Simulation summary

According to r²SCAN, cubic AlCu6Sc (Pm-3) has a R(450 nm) of 53 %, a R(550 nm) of 58 %, a R(633 nm) of 57 % and a R(650 nm) of 57 %.
At the r²SCAN+rVV10 shifted to the HSE06 gap level, monoclinic UAg2Rb2Se4 (C2/m) shows a calculated absorption onset relative to the band gap of 0.53 eV, a direct-transition absorption onset at α = 10 × 10⁴ cm⁻¹ of 2.78 eV, a 589 nm absorption coefficient due to k-conserving transitions of 0.14 per μm and an ideal solar cell efficiency η (thickness L = 0.5 μm, direct absorption) of 10.7 %.
At the r²SCAN+U+rVV10 shifted to the HSE06 gap level, KCdMnCl5 (C2/c) shows a refractive index (589 nm, nearly ⊥ bc plane) of 1.73, a refractive index at 589 nm for light polarized along b of 1.74 and a refractive index at 7° from [001] at a wavelength of 589 nm of 1.76.
At the r²SCAN+rVV10 level, monoclinic Ga2Te3 (P21/c) shows an enthalpy of formation of -0.4 eV atom⁻¹. Measurements on Ga2Te3 (F-43m) find a formation enthalpy of -199 kJ/mol, or -0.4125 eV/atom (298 K, calorimetry).